{"compound": "tetragonal Cs2TlTaSe4", "space_group": "I-42m", "method": "r2SCAN+rVV10", "net magnetization [μ_B/atom]": 0.00}
{"compound": "Mn3FeBeB3", "space_group": "Pm", "method": "r2SCAN", "volume [A^3/atom]": 8.6}
{"compound": "normal spinel MgIn2S4", "method": "r2SCAN", "volumetric mass density [g/cc]": 4.03, "E_coh [eV atom⁻¹]": 3.66, "experiment": "density = 4.132 g/cm³ (spinel, X-ray density)"}
{"compound": "stannite Cu2CoSiS4", "method": "HSE06", "calculated band gap [eV]": 1.97}
{"compound": "monoclinic NdCu2O4", "space_group": "C2/c", "method": "PBE", "volume [A^3/atom]": 11.9}
{"compound": "gamma-NaFeO2", "method": "PBE", "enthalpy of formation [eV atom⁻¹]": -1.52, "experiment": "Na2Fe2O4 (phase not stated): formation enthalpy = -1330.5 kJ/mol (298 K)"}
{"compound": "orthorhombic GdLuO2Se", "space_group": "Cmce", "method": "r2SCAN", "volumetric mass density [g/cc]": 8.44, "formation energy with respect to competing phases [meV per atom]": 51, "E_coh [eV atom⁻¹]": 6.60}
{"compound": "Be4In5Ir3S16", "space_group": "P21/c", "method": "r2SCANh", "volume [A^3/atom]": 18.8}
{"compound": "tetragonal MnInAs", "space_group": "P4/nmm", "system": "transition: Néel", "method": "PBE", "ΔE (magnetically ordered → spin-disordered) [meV per spin]": 133, "fraction of the local moment magnitude retained in the spin-disordered state [%]": 95, "pressure change on spin disordering [GPa]": -0.7}
{"compound": "Th2TeSe5", "space_group": "Pm", "method": "r2SCAN+rVV10", "calculated band gap [eV]": 1.05}
{"compound": "hexagonal ordered Hf0.5Zr0.5I3", "space_group": "P-62m", "method": "r2SCAN+rVV10", "volumetric mass density [g/cc]": 5.64, "formation energy with respect to competing phases [meV per atom]": -1, "E_coh [eV atom⁻¹]": 3.73}
{"compound": "TlSe-type In0.5Ga0.5Te", "method": "PBE", "net magnetization [μ_B/atom]": 0.00}
{"compound": "cubic BaAu", "space_group": "Pm-3m", "method": "PBE", "enthalpy of formation [eV atom⁻¹]": -0.71}
{"compound": "monoclinic LiMgVF7", "space_group": "C2", "method": "PBE+U", "remark": "the magnetic order is undecided", "largest site-resolved magnetic moment [μ_B]": 0.77, "magnetization [T]": 0.10, "magnetic energy difference ΔE = E_other − EFM (lowest-energy other order) [meV per magnetic atom]": 0.0}
{"compound": "tetragonal Rb2LiNiF6", "space_group": "I4/mmm", "method": "r2SCAN", "net magnetization [μ_B/atom]": 0.00}
{"compound": "tetragonal CrV2O3", "space_group": "P4/mmm", "method": "PBE", "volume [A^3/atom]": 9.9}